Simulation summary

Ga₂AuMgBa (Imm2, #44) by r²SCAN → modulus of rigidity 28.3 GPa, elastic modulus 72.3 GPa, Poisson's coefficient ν 0.28, mass per unit volume 6.99 g/cm³, bulk modulus under hydrostatic loading 54.7 GPa, universal anisotropic index 0.37
Ba3Au2Sn7 (Cmmm) by r²SCAN → Ba 5p PDOS per atom integrated over occupied states 6.0, DOS-weighted average of E − EF over occupied Ba 5p states -13.75 eV, Au 5d PDOS per atom integrated over occupied states 9.6, DOS-weighted average of E − EF over occupied Au 5d states -4.97 eV, Sn 5s PDOS per atom integrated over occupied states 1.7, DOS-weighted average of E − EF over occupied Sn 5s states -7.00 eV
Ba8Y3Pt4O18 (Pm-3m) by r²SCAN → volume per atom 17.9 Å³/atom
BiZnCa₂Sb (Pmmn, #59) by r²SCAN+rVV10 → calculated minimum direct band gap 0.15 eV, calculated fundamental gap including spin–orbit effects 0.00 eV
Li₂NaAsSe₄ (I-42m, #121) by r²SCAN+rVV10 shifted to the HSE06 gap → long-wavelength refractive index 2.36, high-frequency dielectric constant 5.56, index of refraction n for 589 nm light 2.57, birefringence in the long-wavelength limit 0.095, double refraction for 589 nm light 0.128, direct absorption onset at α = 1 μm⁻¹ 2.60 eV
CoNi3 (Pmmn) by r²SCAN → bulk modulus B0 222 GPa
NbRbBr₃Cl₃ (R3m, #160) by HSE → calculated minimum direct band gap 2.44 eV, calculated fundamental gap including spin–orbit effects 2.29 eV, calculated spin-orbit-corrected direct band-gap energy 2.29 eV
HfCu₂Bi₂O₄Se₂ (I4/mmm, #139) by r²SCAN shifted to the HSE06 gap+SOC → ordinary index no at 589 nm (E ⊥ c) 3.81, index of refraction along c at a wavelength of 589 nm 3.85
alpha-Ta5Si3 (I4/mcm) by r²SCAN → reflectivity at 450 nm 51 %, reflectivity at 550 nm 52 %, reflectivity at 633 nm 53 %, reflectivity at 650 nm 53 %
NbTaSb₄ (Cm, #8) by r²SCAN → Ta 5d PDOS per atom integrated over occupied states 4.2, DOS-weighted average of E − EF over occupied Ta 5d states -2.38 eV, Nb 4d PDOS per atom integrated over occupied states 4.5, DOS-weighted average of E − EF over occupied Nb 4d states -2.31 eV, Sb 5s PDOS per atom integrated over occupied states 1.6, DOS-weighted average of E − EF over occupied Sb 5s states -9.59 eV
Bi₃SnLa₈Te₄ (R-3m, #166) by r²SCAN+rVV10 → calculated fundamental gap including spin–orbit effects 0.00 eV
Au₃PtPd₄ (I4/mmm, #139) by r²SCAN → average net Bader charge per Pd atom 0.10 e, average net Bader charge per Pt atom -0.14 e, average net Bader charge per Au atom -0.08 e